orthorhombic Ga3SbAs2 (Imm2) / PBE0@PBE / calculated band gap 1.33 eV
orthorhombic SiCO4 (Cmmm), at 10 GPa / HSE06@PBE / calculated band gap 4.10 eV
rhombohedral Na2TaNbO6 (R3), +1.5% (0001) biaxial strain / HSE06@PBE / calculated band gap 4.52 eV
BiGe2SbS5, sheet / HSE06@PBE / calculated band gap 1.08 eV
Ti2CSn MAX phase, [0001]–[1-100] shear strain: +4.5% / PW91 / calculated band gap 0.00 eV
YAl3Ga2N6 (P3m1) / r²SCAN0 / calculated band gap 2.60 eV
hexagonal ordered InTe0.5Se0.5 (P63mc) / GW (G0W0 from PBE) / calculated band gap 0.63 eV
rhombohedral SnSi11 (R3), +4.5% (0001) biaxial strain / hybrid DFT (HSE06) (remark: doubtful: the step to a band edge, which was taken from another method's bands, may not hold here) / calculated band gap 0.66 eV
tetragonal CdGeS2 (I4/mcm), +2.4% (001) biaxial strain / optB88-vdW / calculated band gap 0.00 eV
Sb2SeTe2, ultrathin sheet, uniaxial strain of +1% parallel to the shortest primitive vector, no Poisson relaxation / GLLB-SC / calculated band gap 1.43 eV
trigonal SnC (P3m1) / DFT (r2SCAN) / calculated band gap 1.04 eV
Zr2CoNiSi4 (Pm) / DFT (LDA) / calculated band gap 0.00 eV